First-principles data

Formula; Case; Method; Remark; Result
hydroxylated m-ZrO2(-111) slab with 4.5 bridge-bonded OH per nm² of surface; "surface Zr atom (bonded to 6 O, and to Cl of the adsorbate; 1.6 Å below the adsorbate-free surface's top heavy atom) beside intact adsorbed SiMe3Cl, coverage 0.75 per nm²"; r2SCAN ΔSCF on r2SCAN+rVV10 geometries; "its lab check passed, but had no case like this; at best metastable, as a reacted form is lower; less sure for a transition metal in a compound"; "core-level Zr 3d5/2 binding-energy shift (relative to the substrate's own line) -0.19 eV; initial-state part of the Zr 3d5/2 shift (relative to the substrate's own line) -0.27 eV; final-state (screening) part of the Zr 3d5/2 shift (relative to the substrate's own line) 0.08 eV"
Ir(111)-(2×2)-O (θ = 1/4, fcc sites); Zr atom (bonded to 4 N, and to O and Ir of the surface) of intact adsorbed Zr(NMe2)4, coverage 0.98 per nm²; r2SCAN ΔSCF on r2SCAN+rVV10 geometries; "not checked against measurements; less sure for a transition metal in a compound"; "core-level Zr 3d5/2 binding-energy shift (relative to Zr bonded to 4 N in gaseous Zr(NMe2)4, after adding the adsorbate-free surface's work function) 0.63 eV; initial-state part of the Zr 3d5/2 shift (relative to Zr bonded to 4 N in gaseous Zr(NMe2)4, after adding the adsorbate-free surface's work function) 2.71 eV; final-state (screening) part of the Zr 3d5/2 shift (relative to Zr bonded to 4 N in gaseous Zr(NMe2)4, after adding the adsorbate-free surface's work function) -2.08 eV"
clean a-InGaZnO4 slab; Zr atom (bonded to 3 N and 5 C, and to O of the surface) of intact adsorbed ZrCp(NMe2)3, coverage 0.86 per nm²; r2SCAN ΔSCF on r2SCAN+rVV10 geometries; "not checked against measurements; one small patch, and a learned potential made the glass; at best metastable, as a reacted form is lower; less sure for a transition metal in a compound"; "core-level Zr 3d5/2 binding-energy shift (relative to Zr bonded to 3 N and 5 C in gaseous ZrCp(NMe2)3) 1.38 eV; initial-state part of the Zr 3d5/2 shift (relative to Zr bonded to 3 N and 5 C in gaseous ZrCp(NMe2)3) 2.34 eV; final-state (screening) part of the Zr 3d5/2 shift (relative to Zr bonded to 3 N and 5 C in gaseous ZrCp(NMe2)3) -0.96 eV"
Si(100)-(2×1) slab with one OH at the same end of every dimer in a row and one H at the opposite end; "Zr atom (in C11H24N3Zr; bonded to 3 N and 5 C, and to O of the surface) of reacted ZrCp(NMe2)3 (turned into C11H24N3Zr (with H from the slab, on O)), coverage 0.85 per nm²"; HSE06 ΔSCF on r2SCAN+rVV10 geometries; "not checked against measurements; other products may be lower; less sure, as electrons probably drifted into a level that the hole pulls down; less sure for a transition metal in a compound"; core-level Zr 3d5/2 binding-energy shift (relative to Zr bonded to 3 N and 5 C in gaseous ZrCp(NMe2)3) -0.02 eV